Simulation summary

We ran DD-PBE0 on HSE06 geometries on a complex of B incorporated on the Ga sublattice and the N self-interstitial ($\mathrm{B_{Ga}}$–$\mathrm{N_{i}}$) in GaN (charge 0, spin 1/2, about Cs symmetry, nucleus: Ga with 4 N at 1.92 to 1.94 Å, 2.97 Å from the atom with the most spin) (remark: the isotropic part lacks core polarization) and found that its isotropic hyperfine parameter a(⁶⁹Ga) is -35.0 MHz and its b(⁶⁹Ga) (axial hf term, A∥ = a + 2b) is -0.79 MHz.
We ran PBEsol on HSE06 geometries on an O vacancy ($\mathrm{V_{O}}$) in monoclinic Ga$_2$O$_3$ (charge +1, spin 1/2, on the O site with 3 Ga at a mean 1.91 Å, about Cs symmetry, nucleus: Ga with 3 O at 1.84 to 1.87 Å, with the most spin) (remark: this charge is never the stable one; the isotropic part lacks core polarization) and found that its isotropic hyperfine parameter a(⁶⁹Ga) is 1800 MHz and its b(⁶⁹Ga) (axial hf term, A∥ = a + 2b) is 58.3 MHz.
We ran PBEsol on HSE06 geometries on Sb incorporated on the Ga sublattice ($\mathrm{Sb_{Ga}}$) in InGaZnO$_4$ [P2/m, No. 10] (Ga and Zn ordered in rows, charge +1, spin 1/2, about Cs symmetry, nucleus: Ga with 4 O at 1.87 to 1.91 Å, 3.28 Å from the atom with the most spin) (remark: this charge is never the stable one; the isotropic part lacks core polarization) and found that its isotropic hyperfine parameter a(⁶⁹Ga) is 62.5 MHz and its b(⁶⁹Ga) (axial hf term, A∥ = a + 2b) is 1.19 MHz.